DFT results

Task: estimate the HSE06 hybrid DFT result for a Ca_i center in diamond cubic Si (Fd-3m) (charge +1, spin 1/2, about C3v symmetry, nucleus: Si with 4 Si at 2.36 Å, 7.07 Å from the atom with the most spin, mean of 3 alike) (remark: probably depends on the cell's size; the isotropic part lacks core polarization).
Answer: ²⁹Si principal hyperfine coupling constant (smallest in magnitude) -15.0 MHz, median-magnitude eigenvalue of A(²⁹Si) -15.0 MHz and ²⁹Si principal hyperfine coupling constant of largest magnitude -15.4 MHz

Q: What does HSE06 hybrid DFT give for O on C's site next to a vacancy of C in 4H-SiC (P63mc) (4H polytype, charge +1, spin 1/2, on the hexagonal site of C and the quasi-cubic site of C, about Cs symmetry, nucleus: Si with 3 C at 1.87 to 1.91 Å and 1 Si at 2.62 Å, with the most spin, mean of 2 alike) (remark: the isotropic part lacks core polarization)?
A: The ²⁹Si principal hyperfine coupling constant (smallest in magnitude) is -189 MHz, the median-magnitude eigenvalue of A(²⁹Si) is -192 MHz and the ²⁹Si principal hyperfine coupling constant of largest magnitude is -281 MHz.